* Dy2O4SeSi (Pbcm, No. 57): r²SCAN shifted to the HSE06 gap n(0) 2.16, high-frequency dielectric constant 4.69, index of refraction at 589 nm 2.24, static electronic birefringence 0.036, Δn at 589 nm 0.040, Vd 21
* Ag3S8V4 (Cm, No. 8): r²SCAN shifted to the HSE06 gap n(0) 3.31, high-frequency dielectric constant 10.9, index of refraction at 589 nm 3.14, static electronic birefringence 0.379, Δn at 589 nm 1.505, threshold energy for direct absorption of 1 per micrometer 1.39 eV
* Ba2YHO3 (P4/nmm): r²SCAN shifted to the HSE06 gap n(0) 1.91, high-frequency dielectric constant 3.64, index of refraction at 589 nm 1.95, static electronic birefringence 0.034, Δn at 589 nm 0.036, Vd 30
* CrK3Se6Y2 (C2/m, No. 12): r²SCAN+rVV10 shifted to the HSE06 gap n(0) 2.40, high-frequency dielectric constant 5.75, index of refraction at 589 nm 2.72, static electronic birefringence 0.173, Δn at 589 nm 0.355, threshold energy for direct absorption of 1 per micrometer 2.25 eV
* SiSe (Cmc21): r²SCAN+rVV10 shifted to the HSE06 gap n(0) 2.80, high-frequency dielectric constant 7.86, index of refraction at 589 nm 2.76, static electronic birefringence 0.180, Δn at 589 nm 0.646, threshold energy for direct absorption of 1 per micrometer 1.15 eV
* AgCoF5 (C2/c): r²SCAN+U shifted to the HSE06 gap n(0) 1.79, high-frequency dielectric constant 3.19, index of refraction at 589 nm 1.87, static electronic birefringence 0.401, Δn at 589 nm 0.498, Vd 11
* As2Pb2S6Sn (P-3, No. 147): r²SCAN shifted to the HSE06 gap with spin–orbit coupling n(0) 3.23, high-frequency dielectric constant 10.4, index of refraction at 589 nm 3.24, static electronic birefringence 0.067, Δn at 589 nm 0.181, threshold energy for direct absorption of 1 per micrometer 1.48 eV
* F6PbRb2Tl (C2, No. 5): r²SCAN shifted to the HSE06 gap n(0) 2.49, high-frequency dielectric constant 6.18, index of refraction at 589 nm 1.29, static electronic birefringence 0.374, Δn at 589 nm 0.571, threshold energy for direct absorption of 1 per micrometer 1.17 eV
* C14H19BrO4 (P21, No. 4): r²SCAN+rVV10 shifted to the HSE06 gap n(0) 1.64, high-frequency dielectric constant 2.67, index of refraction at 589 nm 1.65, static electronic birefringence 0.055, Δn at 589 nm 0.058, Vd 64
* As2Cs4NaRb (P-6m2, No. 187): r²SCAN+rVV10 shifted to the HSE06 gap n(0) 2.71, high-frequency dielectric constant 7.33, index of refraction at 589 nm 3.13, static electronic birefringence 0.060, Δn at 589 nm 0.417, threshold energy for direct absorption of 1 per micrometer 1.05 eV
* Al2H12N3O12P3 (C2/c, No. 15): r²SCAN shifted to the HSE06 gap n(0) 1.57, high-frequency dielectric constant 2.45, index of refraction at 589 nm 1.58, static electronic birefringence 0.023, Δn at 589 nm 0.024, Vd 86
* Nb2NdO8Pr (I-4, No. 82): r²SCAN shifted to the HSE06 gap n(0) 2.06, high-frequency dielectric constant 4.23, index of refraction at 589 nm 2.10, static electronic birefringence 0.066, Δn at 589 nm 0.072, Vd 38
* CaZrS3 (calcium zirconium sulfide) (Pnma, No. 62): r²SCAN shifted to the HSE06 gap n(0) 2.73, high-frequency dielectric constant 7.46, index of refraction at 589 nm 3.11, static electronic birefringence 0.035, Δn at 589 nm 0.107, threshold energy for direct absorption of 1 per micrometer 2.22 eV
* AsRb3Se16 (Fd-3, No. 203): r²SCAN+rVV10 shifted to the HSE06 gap n(0) 2.88, high-frequency dielectric constant 8.28, index of refraction at 589 nm 3.90, threshold energy for direct absorption of 1 per micrometer 1.96 eV, computed energy difference ΔE (absorption onset minus band gap) 0.18 eV, threshold energy for direct absorption of 10 per micrometer 2.14 eV
* C10H14CoN8O2 (C2/m, No. 12): r²SCAN+rVV10 shifted to the HSE06 gap n(0) 1.62, high-frequency dielectric constant 2.61, index of refraction at 589 nm 1.63, static electronic birefringence 0.211, Δn at 589 nm 0.227, Vd 49
* Ba4Mn3O12Th (R-3m, No. 166): r²SCAN+U shifted to the HSE06 gap n(0) 2.16, high-frequency dielectric constant 4.69, index of refraction at 589 nm 2.24, static electronic birefringence 0.092, Δn at 589 nm 0.112, Vd 20
* AgPmSrTe3 (P21/m, No. 11): r²SCAN+rVV10 shifted to the HSE06 gap n(0) 2.81, high-frequency dielectric constant 7.88, index of refraction at 589 nm 3.26, static electronic birefringence 0.051, Δn at 589 nm 0.197, threshold energy for direct absorption of 1 per micrometer 1.74 eV
* C11H9Cl2NO5 (P-1, No. 2): r²SCAN+rVV10 shifted to the HSE06 gap n(0) 1.89, high-frequency dielectric constant 3.58, index of refraction at 589 nm 2.06, static electronic birefringence 0.536, Δn at 589 nm 0.623, threshold energy for direct absorption of 1 per micrometer 2.35 eV
* F6MgSnV (P-31c, No. 163): r²SCAN+U shifted to the HSE06 gap n(0) 1.63, high-frequency dielectric constant 2.65, index of refraction at 589 nm 1.66, static electronic birefringence 0.000, Δn at 589 nm 0.000, Vd 27
* Pb2Rb2S4Sr (C2/m, No. 12): r²SCAN+rVV10 shifted to the HSE06 gap n(0) 2.37, high-frequency dielectric constant 5.60, index of refraction at 589 nm 2.64, static electronic birefringence 0.173, Δn at 589 nm 0.307, threshold energy for direct absorption of 1 per micrometer 2.07 eV
* Cl8Li3MgNa3 (R-3m, No. 166): r²SCAN shifted to the HSE06 gap n(0) 1.64, high-frequency dielectric constant 2.69, index of refraction at 589 nm 1.66, static electronic birefringence 0.000, Δn at 589 nm 0.000, Vd 51
* SrGeS2 (C2/m): r²SCAN+rVV10 shifted to the HSE06 gap n(0) 2.62, high-frequency dielectric constant 6.86, static electronic birefringence 0.951, Δn at 589 nm 1.704, threshold energy for direct absorption of 1 per micrometer 0.93 eV, computed energy difference ΔE (absorption onset minus band gap) 0.05 eV
* K2CdSbH (P21/m): r²SCAN+rVV10 shifted to the HSE06 gap n(0) 2.57, high-frequency dielectric constant 6.60, index of refraction at 589 nm 3.08, static electronic birefringence 0.413, Δn at 589 nm 0.826, threshold energy for direct absorption of 1 per micrometer 1.75 eV
* HfZrO4 (HZO) (I41md, No. 109): r²SCAN shifted to the HSE06 gap n(0) 2.13, high-frequency dielectric constant 4.54, index of refraction at 589 nm 2.17, static electronic birefringence 0.094, Δn at 589 nm 0.102, Vd 45
* LiPRa (Pnma, No. 62): r²SCAN+rVV10 shifted to the HSE06 gap n(0) 2.77, high-frequency dielectric constant 7.68, index of refraction at 589 nm 3.65, static electronic birefringence 0.165, Δn at 589 nm 0.527, threshold energy for direct absorption of 1 per micrometer 1.79 eV
* C8H6Br2CdN4 (Cmcm, No. 63): r²SCAN+rVV10 shifted to the HSE06 gap n(0) 1.88, high-frequency dielectric constant 3.53, index of refraction at 589 nm 1.95, static electronic birefringence 0.342, Δn at 589 nm 0.403, Vd 15
* Cu2NaNbS4 (Ama2, No. 40): r²SCAN shifted to the HSE06 gap n(0) 2.33, high-frequency dielectric constant 5.41, index of refraction at 589 nm 2.51, static electronic birefringence 0.136, Δn at 589 nm 0.166, threshold energy for direct absorption of 1 per micrometer 2.96 eV
* C11H10AgN3O3 (P2/c): r²SCAN+rVV10 shifted to the HSE06 gap n(0) 1.80, high-frequency dielectric constant 3.25, index of refraction at 589 nm 1.85, static electronic birefringence 0.127, Δn at 589 nm 0.145, Vd 23
* tetragonal KN3 (I4/mcm): r²SCAN shifted to the HSE06 gap n(0) 1.74, high-frequency dielectric constant 3.01, index of refraction at 589 nm 1.77, static electronic birefringence 0.415, Δn at 589 nm 0.457, Vd 28 [experiment: electronic permittivity 2.3, size of the birefringence 0.14 (at 589 nm, approximate value)]
* NiAl2Cl8 (nickel tetrachloroaluminate) (C2/c, No. 15): r²SCAN+U+rVV10 shifted to the HSE06 gap n(0) 1.72, high-frequency dielectric constant 2.96, index of refraction at 589 nm 1.74, static electronic birefringence 0.032, Δn at 589 nm 0.036, Vd 40
* SrGa2S4 (I422): r²SCAN shifted to the HSE06 gap n(0) 2.19, high-frequency dielectric constant 4.82, index of refraction at 589 nm 2.27, static electronic birefringence 0.145, Δn at 589 nm 0.163, Vd 22
* Rb2TcCl2F4 (C2/m): r²SCAN shifted to the HSE06 gap n(0) 1.63, high-frequency dielectric constant 2.66, index of refraction at 589 nm 1.65, static electronic birefringence 0.158, Δn at 589 nm 0.177, Vd 39